Computed values

CoSi2 (space group Fm-3m), Pt migration by the vacancy mechanism, starting from Pt on Si's site and a vacancy of Si, whose lowest pair has Pt moved to Co's site, rich limits set by the pure elements or spontaneous vacancies, ignoring other compounds
functional: optB86b-vdW on r2SCAN geometries
remark: the same calculation in r2SCAN missed its lab check; a structure wasn't relaxed in its final electronic state; an upper bound; diffusion in real samples may be far faster
Q with thermal equilibrium vacancies (Co-rich limit): 2.51 eV
Q with thermal equilibrium vacancies (Si-rich limit): 3.18 eV

clean rutile TiO2(110) slab, ordered monolayer of the amine C12H27N (R-NH2 → RNH2*, R = dodecyl), 2-molecule cell, 5.23 molecules/nm²
functional: rev-vdW-DF2
remark: sensitive to the slab's thickness; not every molecule is bonded to the surface
total number of gauche linkages in the tails: 0 per cell
mean number of surface anchoring bonds: 0.5 per molecule
adsorbate nitrogen to surface titanium bond length: 2.25 Å

step CH3CH(CH3)OH* → CH3CH(CH2)OH* + H* on DMPD-precovered Ru(0001) (1.3 DMPD/nm²), 1.59 nm² cell, dmpd: 2,4-dimethylpentadienyl
functional: RPBE//rev-vdW-DF2
remark: any barrier to entering the layer is left out
E_TS relative to the gas-phase reactant: 1.26 eV

elementary step AlH(CH3)2* → AlH(CH3)* + CH3* on θ-CuAl2(001) (Al termination) precovered with 2.2 hexafluoroacetylacetonate (hfac) per nm², 1.83 nm² cell, hfac: hexafluoroacetylacetonate
functional: r2SCAN+rVV10//rev-vdW-DF2
remark: the same calculation in rev-vdW-DF2 missed its lab check on clean surfaces' barriers; the layer rearranges into a lower form than its reference; counts from the reactant's rearranged layer; the search may have missed a lower arrangement of the layer
E_a from the adsorbed reactant: 0.33 eV

amorphous Si2N2O with NH2, OH and NH surface densities of 1.7, 3.4 and 3.4 nm⁻², respectively, etch step (*NH)2(*O)SiF + HF(g) → (*NH)2SiF2 + *OH (HF breaking the Si-O back bond), at the Si initially coordinated to one F (1.59 Å), one O (1.64 Å) and two N (1.69, 1.71 Å), cleavage of its 1.64 Å bond, 1.18 nm² surface cell
functional: transition-state theory on RPBE//r2SCAN+rVV10
remark: r2SCAN+rVV10 missed its lab check on barriers; a higher saddle may lie on the way; its edge-sharing tetrahedra may be unusually reactive; one patch of a glass that a learned potential made; one site of one small amorphous model; the surface is metastable, as it has a lower form
log₁₀ of the surface reaction rate constant k (s⁻¹) from the adsorbed state at 25 °C: -19.9
log₁₀ of the surface reaction rate constant k (s⁻¹) from the adsorbed state at 250 °C: -5.8
log₁₀ of the surface reaction rate constant k (s⁻¹) from the adsorbed state at 600 °C: 1.8

the second transition state in the aqueous cleavage of the Al-N bond of AlCl2(H2O)-NHAl(OH)2(H2O) (a cluster model of AlN) by HF, 3 further explicit waters, etchant at 1 mol/L, a path on which the metal first binds the new group; at this point: Al-N breaks
functional: B3LYP-D4/C-PCM
internuclear distance of the scissile Al–N bond to the leaving group: 2.959 Å
unsigned wavenumber of the imaginary mode: 104 cm⁻¹

Ru_6 cluster on the hydroxylated (-111) surface of monoclinic HfO2 with 2.3 nm⁻² terminal OH and 2.3 nm⁻² bridging OH, lowest-energy isomer identified, without surface reaction
functional: rev-vdW-DF2
remark: the same calculation in r2SCAN+rVV10 missed its lab check; rests on an intact structure that is metastable against reacting with the surface
E/atom above the bulk metal: 2.42 eV
binding energy per atom relative to free atoms (positive = bound): 4.74 eV
fragmentation energy into adsorbed clusters of 4 and 2 atoms: 4.53 eV
fragmentation energy into adsorbed clusters of 3 and 3 atoms: 5.79 eV

hexagonal La2O3 (space group P-3m1), Mn on La's site, charge +1, spin 3/2, about Cs symmetry, nucleus: Mn with 4 O at 1.76 to 1.83 Å, part of the defect and with the most spin
functional: PBEsol on HSE06 geometries
remark: not checked against measurements; this charge is never the stable one
C_Q(⁵⁵Mn): 66.4 MHz

product complex in the Ta(CH3O)4(HCHO) + H2O abstraction channel of the gas-phase Ta(CH3O)5 + OH reaction, spin doublet
functional: ωB97X-D3(BJ)
entropy with respect to the infinitely separated reactants (298 K, 1 bar): -148.2 J/(mol K)
length of the additional Ta-O bond between the two reactants: 2.36 Å
order of the additional tantalum-oxygen bond between the two reacting species from Mayer analysis: 0.36
net charge of the first reactant fragment from Hirshfeld population analysis: 0.00 e
sum of atomic spin populations over the first reactant: 0.97

non-crystalline Ga-Zn oxide of metal composition Ga:Zn = 5:1, random atom, non-defective
functional: LAK ΔSCF on r2SCAN geometries
remark: not checked against measurements; a learned potential made the glass
ΔE_B(O 1s) averaged over the 6 sites with a first coordination shell of 3 Ga and 1 Zn, measured from the mean O value in the film without defects: 0.13 eV
site-averaged Zn 2p CLS (16 sites, site BE minus mean Zn BE in the defect-free film): -0.06 eV
shift in Zn 2p core-electron binding energy (ΔCEBE) from the Zn average of the film without defects, minimum of 16 sites: -0.57 eV
Zn 2p binding energy minus its mean over Zn atoms in the defect-free film, highest of 16 sites: 0.34 eV
Zn 2p binding energy shift scatter (1σ, 16 sites): 0.24 eV
average Zn 2p chemical shift for zinc bonded to 4 O (11 sites, relative to the mean zinc binding energy in the defect-free film): -0.07 eV

amorphous ZrF4, reaction Zr(NMe2)2* + 2 F* → Zr vacancy + ZrF2(NMe2)2(g) at a top Zr atom (originally bonded to 6 F), 1.39 nm² cell
functional: RPBE//r2SCAN+rVV10
remark: not checked against measurements; a state may be metastable; one site of one small amorphous model
desorption energy (E_des) of the etch product: 0.86 eV

aqueous conversion of [Y(H3SiO4)(OH)(H2O)6]⁺ (square antiprismatic, singlet, ligand bound by 1 O, protonated at O ×3) to [Y(H3SiO4)(OH)(H2O)5]⁺ (capped trigonal prismatic, singlet, ligand bound by 1 O, protonated at O ×3), balanced by liquid water; ligand, in any protonation state: silicate
functional: ωB97M-V/SMD//B3LYP-D4 with no outer waters
remark: not checked against measurements
standard Gibbs free energy change at 25 °C: 1.1 kJ/mol

silyl-transfer reaction NbCl5 + Si2Cl6 → Nb(SiCl3)Cl4 + SiCl4 in the gas phase
functional: ωB97X-D3(BJ)
length of the reacting Nb–Cl bond in the first reactant: 2.30 Å
Mayer bond index for the Nb-Cl bond that reacts in the first reactant: 1.13
Hirshfeld atomic charge on niobium in reactant 1: 0.74 e
length of the Si-Si bond of the second reactant that undergoes reaction: 2.31 Å
MBO of the reacting Si–Si bond in reactant 2: 0.90
Hirshfeld stockholder charge on the Si atom where the second reactant reacts: 0.24 e

corundum (Al2O3), complex formed by a zirconium-for-aluminum substitution and a carbon-for-aluminum substitution (Zr_Al–C_Al), charge +1, spin 1/2, about C3 symmetry, nucleus: O with 2 Al at 1.77 to 1.80 Å and 1 Zr at 2.00 Å, 2.66 Å from the atom with the most spin, mean of 3 alike
functional: DFT-HSE06
remark: this charge is never the stable one
smallest-magnitude principal value of the ¹⁷O hyperfine tensor: -3.29 MHz
¹⁷O principal hyperfine coupling constant (middle by magnitude): -3.37 MHz
¹⁷O A-tensor eigenvalue of largest magnitude: -12.9 MHz
core correction A_1c to the ¹⁷O Fermi-contact hyperfine coupling: 2.13 MHz

solid Os(cod)(C7H7F) (C7H7F has SMILES Cc1ccc(F)cc1), molecular crystal, SG P21/c, 4 f.u./primitive cell, hypothetical packing from the Ru analog, disordered structure modeled as ordered
functional: rev-vdW-DF2
average osmium–carbon bond length: 2.213 Å
shortest intermolecular C···H distance: 2.59 Å
minimum intermolecular H–H distance: 2.19 Å
minimum intermolecular C–C distance: 3.49 Å

bare C54-TiSi2(001), Cl atom (bonded to Ta, and to Ti of the surface; one of 4 alike) of intact adsorbed TaCl5, coverage 0.64 per nm²
functional: r2SCAN ΔSCF on r2SCAN+rVV10 geometries
remark: not checked against measurements; the thin slab distorts; the surface is metastable, as it has a lower form; at best metastable, as a reacted form is lower
ΔE_B(Cl 2p3/2) + Φ(adsorbate-free surface), relative to the average over 5 Cl bonded to Ta in gaseous TaCl5: -3.59 eV
initial-state part of the Cl 2p3/2 shift (relative to Cl bonded to Ta in gaseous TaCl5, a mean over 5 such atoms, after adding the adsorbate-free surface's work function): -1.25 eV
final-state (screening) part of the Cl 2p3/2 shift (relative to Cl bonded to Ta in gaseous TaCl5, a mean over 5 such atoms, after adding the adsorbate-free surface's work function): -2.34 eV

dissociation of adsorbed SiH2I2 into adsorbed SiHI2 and H on Ni/Si-terminated NiSi(111) with 6.9 preadsorbed Cl atoms per nm², slab cell with a surface area of 1.16 nm²
functional: r2SCAN+rVV10//rev-vdW-DF2
remark: the same calculation in rev-vdW-DF2 missed its lab check on clean surfaces' barriers
E_TS relative to the gas-phase reactant: 0.34 eV

periclase (MgO), complex formed by a boron-for-magnesium substitution and a boron-for-magnesium substitution (B_Mg–B_Mg), charge +1, spin 1/2, about C2 symmetry, nucleus: O with 1 B at 1.49 Å and 5 Mg at 2.10 to 2.41 Å, 1.49 Å from the atom with the most spin, mean of 2 alike
functional: DFT-HSE06
remark: this charge is never the stable one
isotropic hyperfine interaction with the oxygen-17 nucleus: -24.1 MHz
anisotropic ¹⁷O hyperfine coupling constant b (A∥ = a + 2b): -10.6 MHz
nuclear quadrupole coupling constant of ¹⁷O: -4.51 MHz
EFG asymmetry parameter η: 0.19
spin density integrated over the atom's Voronoi cell: 0.059 electrons
PAW-sphere s spin population of the atom: 0.003 electrons

Pca2₁ Hf0.5Zr0.5O2 with 12.5% La on cation sites, compensated by vacancies on 3.12% of O sites, epitaxially strained to the (001) plane of the polar phase at +2% biaxial strain, in its own lowest-energy orientation, single Hf14Zr14La4O62 SQS
functional: r2SCAN+rVV10
remark: not checked against measurements; the polar phase is strongly distorted; the best-oriented polar phase is strongly distorted
energy relative to the polar o-phase (Pca2_1) film: -12.1 meV per formula unit

alpha-GaN, complex formed by a scandium-for-gallium substitution and a boron-for-gallium substitution (Sc_Ga–B_Ga), charge +1, spin 1/2, about Cs symmetry, nucleus: Ga with 4 N at 1.92 to 1.96 Å, 1.96 Å from the atom with the most spin
functional: DFT-HSE06
⁶⁹Ga quadrupole coupling constant: 14.9 MHz
EFG asymmetry parameter η: 0.01
spin density integrated over the atom's Voronoi cell: -0.003 electrons
PAW-sphere s spin population of the atom: -0.005 electrons
PAW-sphere p spin population of the atom: -0.010 electrons
d-projected spin magnetization within the atom's PAW sphere: 0.009 electrons

W (space group Pm-3n), A15 structure, in shear on (001) along [010], other stresses relaxed
functional: DFT-r2SCAN
remark: not checked against measurements
γ_eng at τ_peak: 28 %

interstitially incorporated Zn in amorphous Ta39Al14N47, optimized from starting points in the largest free-volume pockets, avg. over sites
functional: DFT-r2SCAN
remark: a learned potential made the glass
net Bader charge on Zn at the saddle point of the lowest-barrier jump: 0.33 e
Zn Bader volume in the transition state for the lowest-barrier migration hop: 13.0 Å^3
m_Zn at the transition state (TS) of the lowest-barrier hop: 0 μB
distance from Zn to its nearest atom at the easiest hop's saddle: 2.04 Å

reaction Si2Cl6* → 2 SiCl3* on Ni-terminated δ-Ni2Si(100) (axes b < a < c) precovered with 22.9 Ni per nm², slab cell with a surface area of 1.05 nm²
functional: harmonic transition-state theory on rev-vdW-DF2
remark: this method missed its lab check on clean surfaces' barriers; the path may rise further; only an estimate, as no saddle converged; may be too fast, as any rise to the separated fragments isn't counted; further bonds break past the saddle
log10 k_f(200 °C) in s⁻¹: 10.0
log10 k_f(300 °C) in s⁻¹: 10.4
log10 k_f(400 °C) in s⁻¹: 10.7
log10 of the reaction probability per gas-surface collision at 300 °C: 0.0

amorphous ZrSiO4, reaction Si-O + NH3 → Si-NH2 + H-O of one molecule with one Si-O bond, at one 1.64 Å bond picked for a low transition state, with the attacked Si bonded to 4 O, and the leaving O to 1 Si and 2 Zr at angles of 100° and 137° to the bond, with the molecule beside it, before it reacts
functional: r2SCAN+rVV10
remark: a learned potential made the glass; other bonds change too
distance between the attacked Si and the leaving O: 1.64 Å
Si–N distance (attacked atom to the molecule's N): 4.42 Å
distance of the transferred hydrogen atom from the molecule's nitrogen atom: 1.02 Å
interatomic distance between the departing O and the migrating H: 4.37 Å